Simulation summary

| Compound | Functional | Remark | Common logarithm of the desorption rate coefficient k_des in s⁻¹ at 200 °C | Common logarithm of the desorption rate coefficient k_des in s⁻¹ at 300 °C | Common logarithm of the desorption rate coefficient k_des in s⁻¹ at 400 °C |
|---|---|---|---|---|---|
| MoO2I on Mo(321) | detailed balance with unit sticking on optB88-vdW//rev-vdW-DF2 | the same calculation in rev-vdW-DF2 missed its lab check on binding energies; some starts fell apart, so it may be short-lived | -52.3 | -39.9 | -31.2 |
| CH3NC(CH3)NCH2 on Ru(0001) | detailed balance with unit sticking on RPBE//rev-vdW-DF2 | the same calculation in rev-vdW-DF2 missed its lab check on binding energies | 1.0 | 4.1 | 6.3 |
| SiF3I on the Mo/Si-terminated (110) surface of tetragonal MoSi2 | detailed balance with unit sticking on r²SCAN+rVV10//rev-vdW-DF2 | the same calculation in rev-vdW-DF2 missed its lab check on binding energies | 8.0 | 9.3 | 10.2 |